First-principles data

crystal; space group; theory; magnetization M [μB per atom]
KScW2O8 (potassium scandium tungstate); C2/c, no. 15; r2SCAN; 0.00
Gd3Pd2N3; I4/mmm, no. 139; PBE; 2.62
HfBeZn; P63/mmc; r2SCAN+rVV10; 0.00
NaSc2I6; P312, no. 149; r2SCAN+rVV10; 0.00